With HSE03, we obtain for GaH2F in P4/mmm a theoretical band gap of 0.0 eV.